Task: estimate the HISS result for oxygen interstitial (O_i) in a-In-Ga-Zn-O with In:Ga:Zn = 1:1:2 (at a site where it rests at charge 0 as a peroxide ion, with O bonded to Ga at 1.93 Å, In at 2.19 Å, and O bonded to In at 2.07 Å, Zn at 2.20 Å, Fermi level at the conduction band minimum, against ½O2) (remark: a learned potential made the glass; not checked against measurements, and a related check on crystals missed; one site in one model).
Answer: E$_f$ (q = 0) 1.13 eV and E$_f$ (q = -2) -1.60 eV

Task: estimate the HSE06 (relaxed in HSE06) result for interstitial O in amorphous In-Ga-Zn oxide (In:Ga:Zn = 4:1:1) (at a site where it rests at charge 0 as a peroxide ion, with O bonded to In at 2.15 Å, In at 2.37 Å, and O bonded to In at 2.15 Å, In at 2.28 Å, In at 2.38 Å, Fermi level at the conduction band minimum, against ½O2) (remark: a learned potential made the glass; not checked against measurements, and a related check on crystals missed; one site in one model).
Answer: E$_f$ (q = 0) 0.83 eV, E$_f$ (q = -1) 0.86 eV and E$_f$ (q = -2) -0.09 eV

Q: What does RPBE//rev-vdW-DF2 give for EtCp adsorbed on Ni-terminated δ-Ni2Si(100) (axes b < a < c) (remark: the same calculation in rev-vdW-DF2 missed its lab check)?
A: The ΔE$_{form}$ (ref. CH$_4$(g) and H$_2$(g)) is 7.61 eV.

Task: estimate the r2SCAN+rVV10//rev-vdW-DF2 result for SiN adsorbed on the Al-terminated Al$_3$Ti(110) surface (remark: the same calculation in rev-vdW-DF2 missed its lab check).
Answer: E$_{form}$ (ref. NH$_3$(g), SiH$_4$(g), H$_2$(g)) -0.58 eV